Simulation summary

CuMnO$_{2}$ (P$\bar{1}$), pressure: 10 GPa
functional: DFT-PBEsol
longest O–neighbour distance in the first coordination sphere: 1.913 Å
(V − V$_{0}$)/V$_{0}$: -7.753 %

O$_{2}$Si (Ima2), +1.5% (100) biaxial strain
functional: DFT-PBEsol
longest O–neighbour distance in the first coordination sphere: 1.622 Å
relative change in the (100) interplanar spacing: -1.438 %

IrMoO$_{5}$ (Amm2)
functional: DFT-PBE
longest O–neighbour distance in the first coordination sphere: 2.080 Å

HfO$_{4}$V (Pc), -2% (001) biaxial strain
functional: DFT-r2SCAN
longest O–neighbour distance in the first coordination sphere: 2.252 Å
relative change in the (001) interplanar spacing: 1.839 %

ordered Mg$_{0.375}$Zn$_{0.625}$O (Cm), -0.5% axial strain in the [100] direction
functional: DFT-PBEsol
longest O–neighbour distance in the first coordination sphere: 1.995 Å
mean ε$_{trans}$: 0.164 %

ordered Ge$_{0.5}$Si$_{0.5}$O$_{2}$ (C2), -1.2% axial strain in the [100] direction
functional: DFT-PBE
longest O–neighbour distance in the first coordination sphere: 1.769 Å
mean ε$_{trans}$: 0.212 %

ordered Hf$_{0.5}$Ti$_{0.5}$O$_{2}$ (Pc), +1% axial strain in the [100] direction
functional: DFT-PBE
longest O–neighbour distance in the first coordination sphere: 2.183 Å
mean ε$_{trans}$: -0.297 %

WMoO6 (Cmmm), at 10 GPa
functional: DFT-r2SCAN
longest O–neighbour distance in the first coordination sphere: 1.884 Å
(V − V$_{0}$)/V$_{0}$: -4.914 %

ZnIn2O4 (Pnma)
functional: DFT-PBEsol
longest O–neighbour distance in the first coordination sphere: 2.250 Å

AgLuO$_{12}$V$_{4}$ (P$\bar{1}$), -1% (001) biaxial strain
functional: DFT-PBEsol
longest O–neighbour distance in the first coordination sphere: 2.010 Å
relative change in the (001) interplanar spacing: 0.570 %

GeSi3O8 (C2), -2.4% uniaxial strain along [010]
functional: DFT-PBEsol
longest O–neighbour distance in the first coordination sphere: 1.743 Å
mean ε$_{trans}$: 0.042 %

SnGeSi2O8 (Immm), at 3 GPa
functional: DFT-PBEsol
longest O–neighbour distance in the first coordination sphere: 1.997 Å
(V − V$_{0}$)/V$_{0}$: -1.187 %

NaO$_{6}$SrTa$_{2}$ (Cmmm), +2% (001) biaxial strain
functional: DFT (LDA)
longest O–neighbour distance in the first coordination sphere: 2.005 Å
relative change in the (001) interplanar spacing: -0.868 %

CdMgO$_{3}$Zn (Imm2), +3% axial strain in the [100] direction
functional: DFT-PBE
longest O–neighbour distance in the first coordination sphere: 2.226 Å
mean ε$_{trans}$: -1.116 %

MgZnO2 (Pmmn), +3.6% uniaxial strain along [001]
functional: DFT-r2SCAN
longest O–neighbour distance in the first coordination sphere: 2.195 Å
mean ε$_{trans}$: -0.872 %

O$_{5}$Ta$_{2}$ (Pbam), -2% (001) biaxial strain
functional: DFT-PBEsol
longest O–neighbour distance in the first coordination sphere: 2.028 Å
relative change in the (001) interplanar spacing: -0.620 %

O$_{6}$Si$_{2}$Zr (C222)
functional: DFT-r2SCAN
longest O–neighbour distance in the first coordination sphere: 1.617 Å

ordered ScGa$_{0.5}$Al$_{0.5}$O$_{3}$ (Cm), +2.4% (100) biaxial strain
functional: DFT-PBEsol
longest O–neighbour distance in the first coordination sphere: 2.190 Å
relative change in the (100) interplanar spacing: -2.096 %

SnGe2SiO8 (P-1), +2% biaxial strain in the (001) plane
functional: DFT-PBEsol
longest O–neighbour distance in the first coordination sphere: 2.091 Å
relative change in the (001) interplanar spacing: -1.305 %

NbO$_{5}$V (Cm), -1.5% (001) biaxial strain
functional: DFT-PBEsol
longest O–neighbour distance in the first coordination sphere: 2.160 Å

GaO$_{3}$Sc (C2/m), -2% axial strain in the [100] direction
functional: DFT-PBEsol
longest O–neighbour distance in the first coordination sphere: 2.067 Å
mean ε$_{trans}$: 0.569 %

MnNaO$_{2}$ (P$\bar{1}$), -0.5% axial strain in the [001] direction
functional: DFT-PBE
longest O–neighbour distance in the first coordination sphere: 1.926 Å
mean ε$_{trans}$: 0.116 %

Mg$_{4}$O$_{6}$SnZn (P2/m), pressure: 4 GPa
functional: DFT-PBEsol
longest O–neighbour distance in the first coordination sphere: 2.383 Å
(V − V$_{0}$)/V$_{0}$: -2.635 %

β-HfMo$_{2}$O$_{8}$ (C2/c), +2% (001) biaxial strain
functional: DFT-PBEsol
longest O–neighbour distance in the first coordination sphere: 2.386 Å
relative change in the (001) interplanar spacing: -1.375 %

O$_{6}$Pb$_{2}$SeTe (Pm), -1% axial strain in the [010] direction
functional: DFT-PBEsol
longest O–neighbour distance in the first coordination sphere: 1.899 Å
mean ε$_{trans}$: 0.273 %

GeO$_{4}$PbSr (P2$_{1}$2$_{1}$2$_{1}$), +0.75% (010) biaxial strain
functional: DFT-PBE
longest O–neighbour distance in the first coordination sphere: 1.800 Å
relative change in the (010) interplanar spacing: -0.447 %

NbO$_{6}$Pb$_{2}$Sb (Amm2), +2% (010) biaxial strain
functional: DFT-PBE
longest O–neighbour distance in the first coordination sphere: 1.982 Å

ordered LiTa$_{0.5}$Nb$_{0.5}$O$_{3}$ (C2), -1% axial strain in the [001] direction
functional: DFT-PBEsol
longest O–neighbour distance in the first coordination sphere: 2.073 Å
mean ε$_{trans}$: -0.026 %

Hf$_{3}$N$_{2}$O$_{3}$ (Cmcm)
functional: DFT-PBEsol
longest O–neighbour distance in the first coordination sphere: 2.297 Å

OOsSn (Pmn2$_{1}$), +2.4% (001) biaxial strain
functional: DFT-PBEsol
longest O–neighbour distance in the first coordination sphere: 2.263 Å

ferberite (FeO$_{4}$W) (P2/c), -1.6% axial strain in the [001] direction
functional: DFT-PBE
longest O–neighbour distance in the first coordination sphere: 2.137 Å
mean ε$_{trans}$: 0.504 %

MgO$_{3}$Zn$_{2}$ (Cm), +2% (010) biaxial strain
functional: DFT-PBE
longest O–neighbour distance in the first coordination sphere: 2.038 Å
relative change in the (010) interplanar spacing: -1.894 %